DFT results

Task: estimate the LAK on r2SCAN geometries result for a Ga atom (bonded to 4 O; 2.70 Å from the defect) at interstitial H (charge +1; as a hydroxyl; nearest metals In at 2.6 Å, Zn at 2.6 Å, Ga at 2.7 Å, In at 2.8 Å and Zn at 2.8 Å) in low-density amorphous InGaZnO$_{4}$ (5.24 g/cm³) (remark: such values missed their lab check; a learned potential made the glass; the sign means little, as η is near 1).
Answer: ⁷¹Ga quadrupole coupling constant (C_Q) 15.7 MHz